Calculated properties

* MnC2O4·3H2O in Pcca: r2SCAN+U+rVV10 NN H–O separation 0.98 Å, NN C–O separation 1.25 Å, NN Mn–O separation 2.15 Å
* La4PtAg3 in Pmm2, No. 25: r2SCAN meta-GGA partial DOS of La 5d states at E_F per eV and La atom 1.22, partial DOS of La 4f states at E_F per eV and La atom 0.12, partial DOS of Pt 5d states at E_F per eV and Pt atom 0.12, partial DOS of Ag 4d states at E_F per eV and Ag atom 0.048
* LaCrO4Br in C2/m, No. 12: r2SCAN meta-GGA formation enthalpy -2.48 eV atom⁻¹
* NdZnSn in P63/mmc: r2SCAN meta-GGA NN Zn–Sn separation 2.70 Å, NN Nd–Zn separation 3.04 Å, NN Nd–Sn separation 3.26 Å
* MgAg8Ga4 in C2/m, No. 12: r2SCAN meta-GGA ε_2^inter(3 eV) 9.2, ε_2^inter(5 eV) 3.5
* Ca7SBr12 in R-3, No. 148: r2SCAN+rVV10 electron eff. mass (ab plane) 0.78 mₑ, electron effective mass along [001] 0.94 mₑ
* Y5Ag4Zn in P4/mmm, No. 123: r2SCAN meta-GGA ε_2^inter(3 eV) 6.5, ε_2^inter(5 eV) 4.9
* Sc4C2O in R-3m: r2SCAN meta-GGA formation enthalpy -1.45 eV atom⁻¹